Q: What does RPBE//rev-vdW-DF2 give for the reaction Ru(Me-amd)2(CO)2* → Ru(Me-amd)2(CO)* + CO* on Ru(0001) precovered with 10.1 H per nm² (1.59 nm² cell, Me-amd: N,N'-dimethylacetamidinate) (remark: the search may have missed a lower arrangement of the layer; it binds differently on the clean surface)?
A: The energy of the transition state less that on the clean surface, both relative to the gas is 0.48 eV.

Q: What does r2SCAN+rVV10//rev-vdW-DF2 give for SiH4* → SiH3* + H* on Mo(110) precovered with 3.6 Br/nm² (A = 1.12 nm²) (remark: the same calculation in rev-vdW-DF2 missed its lab check on clean surfaces' barriers; the clean surface's value is doubtful)?
A: The energy of the transition state less that on the clean surface, both relative to the gas is 0.31 eV.